Calculations on p-type carriers in delafossite ScCuO2 [R-3m, No. 166] with HSE06+SOC yield a highest power factor over relaxation time (300 K) of 46 ×10¹⁰ W/(m K² s), a highest power factor over relaxation time (600 K) of 74 ×10¹⁰ W/(m K² s) and a highest power factor over relaxation time (900 K) of 90 ×10¹⁰ W/(m K² s).

With DFT (r2SCAN), we obtain for InPd5S [P4/mmm, No. 123] a superconducting temperature at other mu star (0.10) of 0.27 K and a superconducting temperature at other mu star (0.16) of 0.00 K.

With DFT (r2SCAN), we obtain for Hg2Ca [P6/mmm, No. 191] a plasma energy of 5.2 eV, a root mean square Fermi speed of 0.80 ×10⁶ m/s, a states of both spins at Fermi level of 0.42 per eV per atom, an electron phonon coupling lambda of 0.48, a transport electron phonon coupling of 0.64 and a phonon energy below which half of the transport coupling lies of 4.7 meV.

Calculations on Re3Ba5O15Br [P6_3cm, No. 185] with DFT (r2SCAN) yield a largest longitudinal e of 0.47 C/m², a largest longitudinal d of 7.8 pC/N, a largest shear d of 10.4 pC/N, a size of hydrostatic d of 2.2 pC/N, a largest longitudinal g of 82.4 mV m/N and a largest thickness coupling k2 of 2.6 %.